We ran GGA-PBEsol on a neutral Si interstitial in Ti8PdSi2Sb4 [C2] (30-atom cell, from the pure elements) (remark: doubtful: it relaxed to a cell whose proportions differ from the given one's by over 8%) and found that its defect formation enthalpy ΔHf is 1.00 eV.
When a neutral H interstitial in CsGaBiH [P3m1] (36-atom cell, from the pure elements) is calculated with r2SCAN+D4 (remark: doubtful), the defect formation enthalpy ΔHf is 0.78 eV.
We ran r²SCAN on a neutral vanadium-on-Ni antisite defect (site 3 of 3) in Ni₅V₃ [Pbam, no. 55] (32-atom cell, Ni-rich) and found that its defect formation enthalpy ΔHf is 1.14 eV.
When a neutral Pt vacancy (site 1 of 4) in Pt4Cu2Al9 [P3m1] (45-atom cell, from the pure elements) is calculated with GGA-PBEsol, the defect formation enthalpy ΔHf is 3.14 eV.
When a neutral vacant Cu site (VCu) (14-fold site) in Cu₅Pd₅B₂ [F4̄3m, no. 216] (24-atom cell, from the pure elements) is calculated with MACE-MPA-0 (machine-learned potential), the defect formation enthalpy ΔHf is 0.91 eV.
When a neutral vacant Sn site (VSn) in SnHf₂Sb₃ [P4̄m2, no. 115] (24-atom cell, from the pure elements) is calculated with SevenNet-0 (machine-learned potential), the defect formation enthalpy ΔHf is -0.26 eV.
When a neutral vacant Ca site (VCa) in Tl₂CaO₄ [Cmcm, no. 63] (42-atom cell, from the pure elements) is calculated with GGA-PBEsol, the defect formation enthalpy ΔHf is 8.82 eV.
We ran GGA-PBEsol on a neutral vacant In site (VIn) (6-fold site) in In₇Ag₄Au [Amm2, no. 38] (24-atom cell, from the pure elements) and found that its defect formation enthalpy ΔHf is 0.87 eV.
When a neutral vacant Ti site (VTi) in Ti₃ZrN [Pm3̄m, no. 221] (40-atom cell, from the pure elements) is calculated with HSE06 (remark: doubtful: it includes the strain energy of another functional's geometry), the defect formation enthalpy ΔHf is 3.45 eV.
When a neutral vacant W site (VW) (8-fold site) in MoW₂TaAs₆ [Cm, no. 8] (30-atom cell, from the pure elements) is calculated with PET-MAD-S 1.6 (machine-learned potential), the defect formation enthalpy ΔHf is 2.26 eV.
When a neutral interstitial C atom (Cᵢ) in CoFe₆ [R3̄m, no. 166] (28-atom cell, Co-rich) is calculated with GGA-PBEsol, the defect formation enthalpy ΔHf is 0.87 eV.
We ran r²SCAN on a neutral vacant Si site (VSi) (site 1 of 2) in Ni₂CoRuSi₈ [I4/mmm, no. 139] (24-atom cell, from the pure elements) and found that its defect formation enthalpy ΔHf is 1.85 eV.